wurtzite ZnO with Sr on 16.7% of the cation sites (stress-free, one quasi-random Zn40Sr8O48 cell) was studied in PBEsol (remark: not checked against measurements), where its piezoelectric coupling coefficient kt^2 equals 9.6 %.
Co incorporated on the Al sublattice (Co_Al) in Al3YN4 (#8) (atomically ordered alloy, substitution at the 2a Wyckoff site, 4 neighbouring N atoms, average site–N distance 1.96 Å) was studied in DD-RSH-CAM (remark: less sure for a partly filled d or f shell; this method missed its lab check), where its transition level ε(2+/0) measured from the VBM equals 0.71 eV, its transition level ε(2+/0) measured down from the CBM equals 3.56 eV, its acceptor ionization energy (0/−) equals 1.47 eV and its transition level ε(0/−) measured down from the CBM equals 2.80 eV.
gaseous SiF2Br (name: bromodifluorosilyl radical) was studied in PBE0-D3(BJ)//ωB97X-D3(BJ) (remark: not checked against measurements), where its vertical IE equals 9.83 eV, its vertical electron affinity equals 1.75 eV, its electron affinity E(optimized neutral) − E(optimized anion) equals 2.64 eV and its VDE of the anion equals 3.45 eV.
A Ga atom (bonded to 4 O; 2.65 Å from the defect) at interstitial H (charge -1; as a hydroxyl; nearest metals Zn at 2.5 Å, Ga at 2.7 Å, Zn at 2.7 Å, In at 2.8 Å and Zn at 2.8 Å) in amorphous InGaZnO4 was studied in r²SCAN (remark: such values missed their lab check; a learned potential made the glass; metals trap two of the electrons, and in HSE06 such forms are almost never as stable as charge +1; includes a lasting rearrangement of the glass), where its quadrupole interaction constant C_Q of the ⁷¹Ga nucleus equals -14.4 MHz and its asymmetry parameter η of the electric field gradient tensor equals 0.42.
B2 ScCu (Pm-3m) was studied in r²SCAN (remark: not checked against measurements), where its λe-ph equals 0.476, its transport lambda from the Eliashberg transport spectral function, 2∫α²_trF(ω)/ω dω equals 0.625 and its logarithmic average phonon frequency ω_log equals 11.3 meV.
RuO4 adsorbed on bare tetragonal W2N(001), of the β-Mo2N type (simulation cell cross-section 1.46 nm²) was studied in RPBE//r2SCAN+rVV10 (remark: not checked against measurements; its electronic state is in doubt; the slab has a lower form), where its adsorption energy for molecular (undissociated) adsorption, negative if favourable equals -8.48 eV.
Within scalar-relativistic r2SCAN, a neutral Rb atom interacting with a neutral La atom in vacuum (lowest-lying state found, unrestricted orbitals) is found to have a net number of unpaired spins at a separation of 0.8 Å of 0.00, a net number of unpaired spins at a separation of 0.9 Å of 0.00, a net number of unpaired spins at a separation of 1 Å of 2, a net number of unpaired spins at a separation of 1.1 Å of 2, a net number of unpaired spins at a separation of 1.2 Å of 4 and a net number of unpaired spins at a separation of 1.4 Å of 4.
Within optB88-vdW//rev-vdW-DF2, SiCl2SiCl3* → SiCl3* + SiCl2* on Si-terminated CoSi2(111) (remark: not checked against measurements) is found to have a ΔE_rxn (species adsorbed separately) of -0.60 eV.
An isolated 1.09 nm thick (110) slab of iridium (#225) (8 atomic layers thick, top surface covered by an ordered chlorine overlayer at 9.5 atoms nm⁻²) was studied in PBEsol on rescaled r2SCAN geometries (remark: not checked against measurements; the adsorbed atoms are so close that they probably repel and overlap), where its E_ads per Cl atom (vs. ½ Cl2, negative = exothermic, ZPE excluded) equals -1.68 eV.
Within B2GP-PLYP-D3(BJ)//ωB97X-D3(BJ), the gas-phase dissociative electron attachment e⁻ + SiH(OEt)2 → Si(OEt)2⁻ + H (remark: not checked against measurements) is found to have a thermochemical reaction threshold ΔE(0 K) of 1.97 eV.
Within transition-state theory on r2SCAN+rVV10, the reaction Ru(EtCp)(dmpd) → Ru(dmpd)* + EtCp* (Ru(EtCp)(dmpd) = (2,4-dimethylpentadienyl)(ethylcyclopentadienyl)ruthenium) at a full inhibitor layer of trimethoxy(propyl)silane (bound by Si(nPr)(OMe)3 → SiC5H13O2* + CH3O*; 1.7 per nm²) on bare TiN(100) (1.78 nm² cell, gas at 10 Pa) (remark: not checked against measurements; from a constrained structure, not a true saddle; its electronic state is in doubt; with estimated vibrations) is found to have an Arrhenius activation energy of the surface reaction starting from the adsorbed state at 250 °C of 3.13 eV, a log10 of the frequency factor for reaction of the adsorbed molecule in s⁻¹ at 250 °C of 13.9, a decadic logarithm of the rate coefficient in s⁻¹ for reaction out of the adsorbed state at 250 °C of -16.2 and a log10 of the site-normalised forward rate (s⁻¹) at 250 °C, reverse step neglected of -25.9.
The reaction WF6 → WF5* + F* on amorphous Al2O3 surface with an OH density of 7.2 nm⁻² (simulation cell cross-section 1.11 nm²) was studied in rev-vdW-DF2//r2SCAN+rVV10 (remark: r2SCAN+rVV10 missed its lab check on barriers; a higher saddle may lie on the way; one patch of a glass that a learned potential made; other bonds change too; the saddle may be that of another motion; the slab has a lower form), where its ΔE‡ relative to the separated reactants equals -1.10 eV.